{"compound": "InGaZnO4", "space_group": "P2/m", "system": "vacancy of Zn, with its cations ordered, net spin 0 μB at charge 0 and 1 μB at charge -1, in a metastable form at charge 0", "method": "r²SCAN", "remark": "one charge is never the lowest (negative U); may be a broken-symmetry spin state; such values missed their lab check", "emission linewidth at 0 K for electron capture by the 0 charge state [eV]": 0.34}
{"compound": "amorphous Al2O3 with 7.2 OH/nm²", "system": "reaction [C6H5S]* + Mo(CO)6 → [C6H5S]Mo(CO)5* + CO at a full inhibitor layer of benzenethiol (bound by PhSH + OH* → C6H5S* + H2O; 2.7 per nm²), less one molecule per cell,, 1.11 nm² supercell, gas pressure 10 Pa", "method": "transition-state theory on ωB97M-V//r²SCAN+rVV10", "remark": "not checked against measurements; one patch of a glass that a learned potential made; the slab has a lower form; with estimated vibrations", "kB T² d ln k/dT for the reaction from the adsorbed state at 250 °C [eV]": 1.02, "log10 of the rate constant from the adsorbed state in s⁻¹ at 250 °C": 3.2, "decadic logarithm of the reverse reaction rate constant, k in s⁻¹, at 250 °C": 5.4, "base-10 logarithm of the reactive sticking coefficient, 250 °C": -7.9}
{"compound": "oxygen vacancy near the Al2O3/Al0.25Ga0.75N(0001) interface", "system": "3.6 Å inside the a-Al2O3 layer, measured from interface 1 with the Ga-face (0001) of Al0.25Ga0.75N, site bonded to 3 Al atoms", "method": "TASK", "remark": "one site in one model; a metastable level in HSE06; includes a wider rearrangement of the stack; not converged with the cell's size; a lower structure may be missing; the same calculation in HSE06 missed its lab check", "trap energy ET − EV for the +2/+1 transition, with respect to the Al0.25Ga0.75N valence band [eV]": 2.73}
{"compound": "Mo", "space_group": "Im-3m", "system": "adsorbed atomic Cl on the (110) surface, unreconstructed, with the step along [1-11], on the vicinal (5 4 -1) surface with terraces 11.5 Å wide, one Cl per 8.1 Å of step, with Cl at the step, bonded to 2 Mo of the step's edge", "method": "GGA-PBEsol", "remark": "converged only to about 0.04 eV", "ΔΦ relative to the clean surface [eV]": 0.16}